First-principles data

According to DFT-r2SCAN, Cu substituting for Zn (next to 3 S and 1 Se) in Zn2SSe (P3m1) (under +3% of biaxial strain in the (0001) plane, 1 in 18) has a calculated largest energy gap near the Fermi level of 1.645 eV and a calculated gap between the highest occupied and lowest unoccupied levels of 0.000 eV.

According to HSE06@PBE, neutral antisite germanium on the silicon sublattice (site 4 of 8) in triclinic Ge3Si4 (P1, no. 1) (28-atom simulation cell) has a calculated largest energy gap near the Fermi level of 1.053 eV and a calculated gap between the highest occupied and lowest unoccupied levels of 1.053 eV.